Simulation summary

We ran r2SCAN on a Ga atom (bonded to 5 O at 1.82 to 2.01 Å) in amorphous indium gallium oxide with an atomic In:Ga ratio of 1:5 (non-defective cell, melt-quench realization 5) (remark: such values missed their lab check; a learned potential made the glass) and found that its quadrupole coupling C_Q of ⁷¹Ga is 20.5 MHz and its field-gradient asymmetry η is 0.81.
We ran r2SCAN on a Ga atom (bonded to 5 O; 2.92 Å from the defect) at interstitial H (charge -1; as H on metal; nearest metals In at 1.8 Å, In at 1.9 Å, Ga at 2.9 Å, Ga at 3.0 Å and Ga at 3.1 Å) in amorphous indium gallium zinc oxide with an atomic ratio of In:Ga:Zn = 3:2:1 (remark: such values missed their lab check; a learned potential made the glass; usually not the lowest form at this charge; includes a lasting rearrangement of the glass) and found that its quadrupole coupling C_Q of ⁷¹Ga is -8.1 MHz and its field-gradient asymmetry η is 0.20.
When a Ga atom (bonded to 5 O; 3.99 Å from the defect) at an O vacancy holding two H (charge 0; as two H on metals; the missing O was bonded to 2 Ga and 1 Zn; nearest metals Ga at 1.7 Å, Ga at 1.9 Å, Zn at 2.0 Å, Ga at 3.0 Å and Ga at 3.2 Å) in amorphous gallium zinc oxide with an atomic Ga:Zn ratio of 5:1 is calculated with HSE06 on r²SCAN geometries (remark: such values missed their lab check; a learned potential made the glass; the sign means little, as η is near 1), the quadrupole coupling C_Q of ⁷¹Ga is -16.6 MHz.
When a Ga atom (bonded to 5 O; 3.42 Å from the defect) at an O vacancy holding one H (charge -1; as H on metal; the missing O was bonded to 3 Ga; nearest metals Ga at 1.4 Å, Ga at 1.5 Å, Ga at 2.6 Å, Ga at 2.8 Å and Ga at 3.4 Å) in amorphous Ga2O3 is calculated with r2SCAN (remark: such values missed their lab check; a learned potential made the glass; the structure isn't a minimum in HSE06; metals trap two of the electrons), the quadrupole coupling C_Q of ⁷¹Ga is -9.1 MHz and the field-gradient asymmetry η is 0.54.
When a Ga atom (bonded to 4 O; 3.55 Å from the defect) at an O vacancy (charge 0; the missing O was bonded to 2 Ga and 1 Zn; nearest metals Ga at 1.5 Å, Ga at 1.6 Å, Zn at 3.3 Å, Ga at 3.3 Å and Ga at 3.5 Å) in amorphous Ga-Zn oxide (Ga:Zn = 2:1) is calculated with LAK on r²SCAN geometries (remark: such values missed their lab check; a learned potential made the glass), the quadrupole coupling C_Q of ⁷¹Ga is -10.2 MHz.
We ran HSE06 on r²SCAN geometries on a Ga atom (bonded to 5 O; 2.72 Å from the defect) at interstitial H (charge -1; as H on metal; nearest metals In at 1.8 Å, Ga at 2.2 Å, Ga at 2.5 Å, Ga at 2.7 Å and In at 2.8 Å) in amorphous indium gallium zinc oxide with an atomic ratio of In:Ga:Zn = 1:4:1 (remark: such values missed their lab check; a learned potential made the glass; usually not the lowest form at this charge; includes a lasting rearrangement of the glass) and found that its quadrupole coupling C_Q of ⁷¹Ga is -9.0 MHz.
When a Ga atom (bonded to 4 O; to 5 O without the defect; 2.81 Å from the defect) at an O vacancy (charge +2; the missing O was bonded to 3 Ga; nearest metals Ga at 2.2 Å, Ga at 2.5 Å, Ga at 2.6 Å, Ga at 2.8 Å and Ga at 3.1 Å) in amorphous indium gallium oxide with an atomic In:Ga ratio of 2:1 is calculated with LAK on r²SCAN geometries (remark: such values missed their lab check; a learned potential made the glass; the structure isn't a minimum in HSE06), the quadrupole coupling C_Q of ⁷¹Ga is 33.6 MHz.
We ran LAK on r²SCAN geometries on a Ga atom (bonded to 4 O; 3.13 Å from the defect) at an O vacancy (charge +2; the missing O was bonded to 2 In and 1 Ga; nearest metals In at 1.6 Å, Ga at 2.6 Å, In at 2.6 Å, Ga at 3.1 Å and Ga at 3.6 Å) in amorphous indium gallium oxide with an atomic In:Ga ratio of 1:2 (remark: such values missed their lab check; a learned potential made the glass; includes a lasting rearrangement of the glass) and found that its quadrupole coupling C_Q of ⁷¹Ga is 25.0 MHz.
When a Ga atom (with a share of the trapped electrons; neighbours O at 1.88, 2.01, 2.02 and 2.04 Å; nearest metal Ga at 2.64 Å; 1.94 Å from the defect) at an O vacancy with one H 2.1 Å away (charge -1; as H on metal; the missing O was bonded to 2 Ga and 1 Zn; the metals nearest to the vacant site are Ga at 1.6 Å, Zn at 1.9 Å, Ga at 1.9 Å, Ga at 2.7 Å and Zn at 3.4 Å) in amorphous indium gallium zinc oxide with an atomic ratio of In:Ga:Zn = 2:1:1 is calculated with HSE06 on r²SCAN geometries (remark: such values missed their lab check; a learned potential made the glass; it may ionize in a larger cell; metals trap two of the electrons, and in HSE06 such forms are almost never as stable as charge +1), the quadrupole coupling C_Q of ⁷¹Ga is 20.6 MHz and the field-gradient asymmetry η is 0.82.
We ran HSE06 on r²SCAN geometries on a Ga atom (bonded to 4 O at 1.84 to 1.87 Å) (the lower in coupling of 2 such) in amorphous Ga-Zn oxide (Ga:Zn = 1:1) (defect-free, quenched sample 7) (remark: such values missed their lab check; a learned potential made the glass) and found that its quadrupole coupling C_Q of ⁷¹Ga is 7.8 MHz.
When a Ga atom (bonded to 4 O at 1.84 to 1.87 Å) in amorphous In-Ga-Zn oxide (In:Ga:Zn = 1:3:2) (defect-free, quenched sample 6) is calculated with r2SCAN (remark: such values missed their lab check; a learned potential made the glass), the quadrupole coupling C_Q of ⁷¹Ga is 19.0 MHz and the field-gradient asymmetry η is 0.29.
We ran LAK on r²SCAN geometries on a Ga atom (bonded to 5 O; 3.81 Å from the defect) at interstitial H (charge -1; as H on metal; nearest metals In at 1.7 Å, Zn at 2.7 Å, Zn at 2.9 Å, Ga at 3.3 Å and Ga at 3.8 Å) in amorphous indium gallium zinc oxide with an atomic ratio of In:Ga:Zn = 2:3:1 (remark: such values missed their lab check; a learned potential made the glass; usually not the lowest form at this charge; includes a lasting rearrangement of the glass) and found that its quadrupole coupling C_Q of ⁷¹Ga is 7.1 MHz.
When a Ga atom (bonded to 5 O; 3.78 Å from the defect) at interstitial H (charge +1; as a hydroxyl; nearest metals Ga at 2.4 Å, In at 2.6 Å, In at 2.7 Å, In at 3.4 Å and In at 3.6 Å) in amorphous In-Ga oxide (In:Ga = 3:1) is calculated with LAK on r²SCAN geometries (remark: such values missed their lab check; a learned potential made the glass), the quadrupole coupling C_Q of ⁷¹Ga is -23.2 MHz.